The etch step (*Si)SiBr3 + HBr(g) → *SiH + SiBr4(g) (HBr breaking the last Si-Si back bond; once the site has reacted with 2 HBr) on (111) surface of silicon with every outermost atom terminated by a single hydrogen atom (1.15 nm² supercell) was studied in HSE06-D3(BJ)//r2SCAN+rVV10 (remark: r2SCAN+rVV10 missed its lab check on barriers; may include the relief of strain in an etched pit), where its backward barrier from the surface-bound products equals 2.80 eV.

the •Si≡Si3 defect near the SiO$_{2}$/Si(001) interface in model 3 (0.8 Å into the Si from interface 2, total charge 0, reaction: Si• + NH3 → Si-NH2 + H) was studied in r2SCAN+rVV10 (remark: one path at one site in one model; the bonds that change differ from those named; the released atom ends up bonded, not free; the products have a lower arrangement; not checked against measurements), where its reverse reaction barrier equals 0.74 eV.